First-principles data

crystal  space group  system  functional  remark  result
the gas-phase dissociation Si(NMe2)2(OH)⁺ → Si(NMe2)(OH) + NMe2⁺  -  -  ωB97M-V//ωB97X-D3(BJ)  not checked against measurements; a ground state's spin is unsure; the ion is taken intact, though it has a lower isomer  dissociation energy at 0 K 5.24 eV
the gas-phase dissociation GaF(OH) → Ga(OH) + F  -  -  PBE0-D3(BJ)//ωB97X-D3(BJ)  not checked against measurements  bond dissociation energy at 0 K 3.18 eV
bond-breaking step that turns adsorbed CH3C(CH2)CH3 into adsorbed CH3C(CH2)CH2 plus hydrogen adatom on Al/Rh-terminated RhAl(110)  -  -  harmonic transition-state theory on RPBE//rev-vdW-DF2  the reactant is unbound in this method, so this means little  log10 of the forward rate constant in s⁻¹ (200 °C) 5.4; log10 of the forward rate constant in s⁻¹ (300 °C) 6.8; log10 of the forward rate constant in s⁻¹ (400 °C) 7.8
the gas-phase dissociation GeCl3(StBu)⁻ → GeCl3 + StBu⁻  -  -  ωB97M-V//ωB97X-D3(BJ)  not checked against measurements  dissociation energy at 0 K 2.59 eV
the gas-phase dissociation HfEt(NMe2) → Hf(NMe2) + C2H5  -  -  PBE0-D3(BJ)//ωB97X-D3(BJ)  not checked against measurements; the spin-orbit correction may lower a closed shell slightly too much  bond dissociation energy at 0 K 2.72 eV
Ge-substituted GaAs (F-43m, 3.12% Ge occupancy on the As site, 6.9×10²⁰ cm⁻³)  -  neutral dopants in a periodic supercell, undoped r2SCAN lattice parameters, without SOC  r²SCAN  the same calculation in HSE06 missed its lab check  calculated change in the band gap on doping (between the host-like band edges) -0.045 eV
Si(111), with one OH on each top Si atom  -  recoil ejection of Si(OH) from the surface, whole Si(OH) group kicked along the outward surface normal, 3 Si–Si bonds to the surface, group's Si atom 2.15 Å below the topmost atom, 1.15 nm² cell, 0 K  r2SCAN+rVV10 on r2SCAN geometries  the same calculation in r2SCAN missed its lab check on differences between elements' cohesive energies  frozen-atom removal energy (to take neutral Si(OH) far away with every atom frozen) 6.33 eV
CoAl(110) slab with Al/Co termination carrying adsorbed Al(CH3CH(CH2)CH3)  -  -  optB88-vdW//rev-vdW-DF2  the same calculation in rev-vdW-DF2 missed its lab check  formation energy (against Al(s), CH4(g) and H2(g)) 0.75 eV
hydroxylated monoclinic ZrO2(-111), with 2.3 terminal OH, 2.3 bridging OH and 2.3 H2O per nm²  -  reaction O-H* + HfCl4 → O-HfCl3* + HCl (first ligand exchange), calculated in a cell of 1.33 square nanometers  r2SCAN+rVV10  so low a frequency is only rough  lower bound on the transition state's imaginary frequency 64 cm-1
gaseous Ru(iPrCp)  -  name: (isopropylcyclopentadienyl)ruthenium  r2SCAN-D4//ωB97X-D3(BJ)  -  vertical ionization energy 5.54 eV
gas-phase dissociative ionization e⁻ + GaMe2I → GaMe2 + I⁺ + 2 e⁻  -  -  B2GP-PLYP-D3(BJ)//ωB97X-D3(BJ)  not checked against measurements  thermochemical threshold energy at 0 K 13.74 eV
gas-phase reaction MoCl5(NHtBu) → MoCl5 + NHtBu  -  -  r2SCAN-D4//PBE0-D3(BJ)  not checked against measurements  bond dissociation enthalpy at 298 K 147.3 kJ/mol
Mo(N(CH3)2)4 adsorbed on Si-terminated tetragonal MoSi2(112) precovered with 6.1 Cl per nm²  -  1.65 nm² of surface per periodic cell  rev-vdW-DF2  the surface itself rearranges; includes a transfer of charge that depends on the cell, and is probably overstated; the search may have missed a lower arrangement of the layer; may include a further rebuilding of the surface  longest Mo-N bond length within the adsorbate 1.95 Å; longest C-N bond length within the adsorbate 1.47 Å
bare amorphous InGaZnO4  -  surface Zn atom (bonded to 3 O, and to F of the adsorbate; 1.6 Å below the adsorbate-free surface's top heavy atom; one of 2 alike) beside reacted ClF3 (split into ClF2 (on In and O) and F (on Zn)), coverage 0.86 per nm²  r2SCAN ΔSCF on r2SCAN+rVV10 geometries  its lab check passed, but had no case like this; one small patch, and a learned potential made the glass; other products may be lower  core-level Zn 2p3/2 binding-energy shift (relative to the substrate's own line) 0.23 eV; initial-state part of the Zn 2p3/2 shift (relative to the substrate's own line) -0.17 eV; final-state (screening) part of the Zn 2p3/2 shift (relative to the substrate's own line) 0.40 eV
clean (0001) face of Al2O3 in the alpha phase  -  N atom (bonded to C and W, and to Al of the surface) of intact adsorbed W(NtBu)2(NMe2)2, surface coverage 0.73 nm⁻²  PBEsol ΔSCF on r2SCAN+rVV10 geometries  its lab check passed, but had no case like this  core-level N 1s binding energy (from the vacuum level of the adsorbate-free surface, calibrated to one measured line) 403.02 eV
transition state of the gas-phase protolysis Rh(Me-amd)(CO)2 + CH3OH → Rh(CH3O)(CO)2 + HMe-amd  -  singlet path; HMe-amd: N,N'-dimethylacetamidine, Me-amd: N,N'-dimethylacetamidinate  ωB97X-D3(BJ)  -  Rh-N distance (breaking bond) 2.06 Å; Rh-N Mayer bond order (breaking bond) 0.61; H-O distance (breaking bond) 0.99 Å; H-O Mayer bond order (breaking bond) 0.90; Rh-O distance (forming bond) 2.40 Å; Rh-O Mayer bond order (forming bond) 0.21
the reaction Mo(N(CH3)2)4(g) + 4 CH3OH(g) → Mo(s) + 4 HCN(g) + 4 CO(g) + 12 H2(g) + 4 CH3(g)  -  -  CCSD(T) with measured sublimation enthalpies  -  reaction enthalpy at 298 K 13.84 eV
amorphous indium gallium zinc oxide with an atomic ratio of In:Ga:Zn = 1:3:6  -  O atom (bonded to 1 In and 2 Zn; 3.56 Å from the defect) at interstitial H (charge -1; as a hydroxyl; nearest metals Zn at 2.4 Å, Zn at 2.7 Å, In at 2.7 Å, In at 2.7 Å and In at 2.8 Å)  LAK on r2SCAN geometries  such values missed their lab check; a learned potential made the glass; metals trap two of the electrons, and in HSE06 such forms are almost never as stable as charge +1; includes a lasting rearrangement of the glass  quadrupole coupling C_Q of ¹⁷O 4.65 MHz
bare W(110)  -  ordered monolayer of the alkyne C12H5F17 (R-C≡CH → RCC* + ½ H2, R = 1H,1H,2H,2H-perfluorodecyl), 2.36 molecules per nm², 1 per cell  rev-vdW-DF2  not checked against measurements  reaction energy per molecule (from the uncoated surface and the gas, negative if favourable) -4.45 eV; reaction energy per area (from the uncoated surface and the gas, negative if favourable) -10.5 eV/nm²; work function of the uncoated surface 5.08 eV
gas-phase abstraction Hf(N(CH3)2)4 + H → Hf(CH3NCH2)(N(CH3)2)3 + H2  -  -  ωB97X-D3(BJ)  -  Hirshfeld charge on the Hf in the first product 0.71 e; H-H distance (new bond in the second product) 0.76 Å; H-H Mayer bond order (new bond in the second product) 1.00
amorphous HfO2 with 6.7 OH groups/nm²  -  C atom (bonded to 2 H, N and C) of intact adsorbed BuNH2, surface coverage 0.84 nm⁻²  r2SCAN ΔSCF on r2SCAN+rVV10 geometries  its lab check passed, but had no case like this; one small patch, and a learned potential made the glass  core-level C 1s binding energy (from the vacuum level of the adsorbate-free surface, calibrated to one measured line) 290.66 eV
monoclinic (P21/c) ZrO2 in which Ge takes 12.5% of the metal sites by successively filling neighbouring metal planes normal to the a axis of the polar structure  -  Zr28Ge4O64 periodic cell, no epitaxial constraint, relaxed lattice  LDA  not checked against measurements  shortest edge of the pseudocubic cell 5.076 Å; middle edge of the pseudocubic cell 5.076 Å; longest edge of the pseudocubic cell 5.268 Å
cubic NiSi2 (nickel disilicide)  Fm-3m  substrate-free layer, 1.24 nm thick, parallel to the (111) plane, 12 atomic layers thick, terminated on each side by Si 0.78 Å above the next Ni plane before relaxation, current in the [10-1] direction at 300 K  RPBE on rescaled r2SCAN geometries  not checked against measurements  ballistic conductance per width (Fermi level shifted by -0.2 eV) 6.36 G₀/nm; ballistic conductance per width (Fermi level shifted by -0.1 eV) 7.00 G₀/nm; ballistic conductance per width (Fermi level shifted by +0.1 eV) 9.80 G₀/nm; ballistic conductance per width (Fermi level shifted by +0.2 eV) 9.89 G₀/nm
amorphous In-Zn mixed oxide with a molar In-to-Zn ratio of 1:1  -  In atom (bonded to 5 O and 1 H; to 6 O without the defect; 2.12 Å from the defect) at an O vacancy holding one H (charge +1; as H on metal; the missing O was bonded to 2 In and 1 Zn; nearest metals Zn at 1.9 Å, In at 1.9 Å, In at 2.1 Å, Zn at 3.4 Å and Zn at 3.5 Å)  r²SCAN  such values missed their lab check, which had only other elements; a learned potential made the glass  quadrupole coupling C_Q of ¹¹⁵In 259 MHz; field-gradient asymmetry η 0.66
the reaction Al(CH3CH(CH3)O)* → Al* + CH3CH(CH3)O* on Al-terminated Al3Ti(110)  -  -  RPBE//rev-vdW-DF2  -  activation barrier from the adsorbed reactant 0.76 eV
perovskite modification of LaAlO3  -  Imma-symmetry film with +1% equibiaxial strain in the (001) plane  DD-PBE0 on r2SCAN+rVV10 geometries  not checked against measurements  calculated band gap 5.40 eV
cubic CoSi2 (cobalt disilicide)  Fm-3m  vacancy-mediated migration of Mg, on the Si sublattice, in a pair with one Si vacancy  optB86b-vdW on r2SCAN geometries  not checked against measurements; the host rearranges differently round the pair and the lone vacancy  solute-vacancy binding energy (positive if they attract) 0.23 eV
EI fragmentation RuI2(CO)3 + e⁻ → [CO]⁺ + RuI2(CO)2 + 2e⁻ (gas phase)  -  -  r2SCAN-D4//ωB97X-D3(BJ)  not checked against measurements  thermochemical threshold energy at 0 K 15.10 eV
amorphous SiO2 with 4.1 OH/nm²  -  reaction O-H* + Hf(OiPr)4 → O-Hf(OiPr)3* + iPrOH (Hf(OiPr)4 = tetraisopropoxohafnium) at a full inhibitor layer of (dimethylamino)trimethylsilane (bound by SiMe3(NMe2) + H* → SiC3H9* + C2H7N; 2.8 per nm²), less one molecule per cell,, 10 Pa gas pressure, 1.45 nm² cell  transition-state theory on r2SCAN+rVV10  not checked against measurements; one patch of a glass that a learned potential made; the slab has a lower form; with estimated vibrations  Arrhenius activation energy of desorption of the gaseous product (250 °C) 0.96 eV; log10 of the prefactor of desorption of the gaseous product in s⁻¹ (250 °C) 17.6; log10 of the rate constant of desorption of the gaseous product in s⁻¹ (250 °C) 8.4
A15 V3As  -  crystal structure from r2SCAN  GGA-PBEsol  -  mean Fermi velocity 2.65 ×10⁵ m/s
GaP (gallium monophosphide)  -  Cl on the P site, charge +2, atom: P with 4 Ga at 2.31 to 2.39 Å, 3.9 Å from the defect  r²SCAN  -  Bader charge of P (ground state) -0.78 e; change in the Bader charge of P (from the perfect crystal) 0.02 e
diamond (carbon)  -  substitutional In, charge state +1, 2 unpaired electrons  r2SCAN + T-matrix  not checked against measurements; leaves out scattering by the defect's spin or reorientation; rough, as its spin state depends on the k-points  resonant phonon-scattering frequency 5.3 THz